Computed values

| Crystal | Symmetry | Case | Method | Energy above the competing phase assemblage at the GGA-PBEsol level [meV/atom] |
|---|---|---|---|---|
| Li2BaCl4 | I-42m | compare: mixture | PBEsol against the same mixture | 145 |
| MgZr2Ni2 | P4/mbm | compare: mixture | PBEsol against the same mixture | -7 |
| ZrCuSiP | P4/nmm | compare: mixture | PBEsol against the same mixture | -41 |
| LiOsWO6 | P321 | compare: mixture | PBEsol against the same mixture | 39 |
| Cd2SnS4 | Imma | compare: mixture | PBEsol against the same mixture | 36 |
| Sr3Ta5O15 | P4/mmm | compare: mixture | PBEsol against the same mixture | 12 |
| K2GdCuMo2O10 | P-1 | compare: mixture | PBEsol against the same mixture | 32 |
| ZrPtSi | Pnma | compare: mixture | PBEsol against the same mixture | -122 |